crystal, space group, system, theory, result, expt.
copper monobromide-IV, -, -, "a calculation of effective masses (r2SCAN on HSE06+D3's structure, without spin-orbit coupling)", avg. m_h* 1.55 mₑ; conduction-band density of states effective mass 0.26 mₑ; electron effective mass in the lightest direction 0.25 mₑ; electron effective mass in the heaviest direction 0.29 mₑ; splitting between the lowest and next conduction bands at the conduction band minimum 2.80 eV; valence-band DOS effective mass 2.64 mₑ, "CuBr (F-43m): hole mass 1.4 m_e, electron mass 0.28 m_e"
Na4CdSb2, R-3m, -, r2SCAN+rVV10, crystal density 3.19 g cm⁻³; signed distance to the hull of all other phases (positive above) 65 meV atom⁻¹; cohesive energy per atom 2.07 eV/atom, -
Cs2Cu2TiSe4, No. 132, temperature: 300, "Boltzmann equation in PET-MAD, on a structure that the potential relaxed and DFT didn't", "MLIP-BTE ⟨κ_lat⟩ at 300 K 1.16 W/m·K; largest principal value of the lattice thermal conductivity tensor at 300 K (machine learning interatomic potential, phonon BTE) 1.31 W/m·K; lattice thermal conductivity along the least conductive direction at 300 K (BTE, machine-learned potential) 0.87 W/m·K; κ_L,max/κ_L,min at 300 K (MLIP, BTE) 1.51; directionally averaged lattice thermal conductivity κ_L of the isotopically pure crystal at 300 K from the phonon BTE with an ML potential 1.18 W/m·K; average phonon linewidth-to-frequency ratio at 300 K from the Boltzmann transport equation with a machine-learned interatomic potential 2.8 %", -
CaLaOs4Si4, P4/mmm, -, r2SCAN+rVV10, principal EFG component V_zz at La -21.74 10²¹ V/m²; lanthanum quadrupole asymmetry parameter 0.00; frequency of the ¹³⁹La ±5/2 ↔ ±7/2 NQR transition 23.20 MHz; magnitude of eQV_zz/h for ¹³⁹La 108.29 MHz, -
ZrMoP2, No. 44, -, r2SCAN, V/N 16.4 A^3/atom, -
D022 vanadium trialuminide, -, -, r2SCAN, magnetic moment 0.00 μB per atom, -
KBa2AgO4, No. 139, -, r2SCAN+rVV10, crystal density 5.75 g cm⁻³; signed distance to the hull of all other phases (positive above) -19 meV atom⁻¹; cohesive energy per atom 4.40 eV/atom, -
TiTcRuSb, No. 129, -, r2SCAN+rVV10, crystal density 10.00 g cm⁻³; signed distance to the hull of all other phases (positive above) -37 meV atom⁻¹; cohesive energy per atom 5.79 eV/atom; D(E_F) 0.04 per eV per atom, -
Zn3Ge2Te5, R3m, -, r2SCAN+rVV10, formation energy per atom -0.31 eV/atom, -
lithium phosphinate, No. 12, -, HSE06, calculated bandgap energy 6.76 eV, -
Y2CuGa3, P3m1, -, PBEsol, resistivity ρ at 300 K 29.9 micro-ohm cm, -
Ti2PoO6, P-31m, -, r2SCAN+rVV10, crystal density 6.27 g cm⁻³; signed distance to the hull of all other phases (positive above) 3 meV atom⁻¹; cohesive energy per atom 5.90 eV/atom, -
YZn2, No. 74, -, r2SCAN, resistivity ρ at 300 K 31.9 micro-ohm cm, -
Ra2ZnF6, Fm-3m, -, HSE06, V/N 16.3 A^3/atom, -
TlPdPS4, No. 132, -, "r2SCAN, of the electrons alone", refractive index anisotropy (Δn) 0.248; n 2.248, -
SrMg2N2, No. 194, -, DD-r2SCANH with spin-orbit coupling, calculated bandgap energy 3.36 eV, -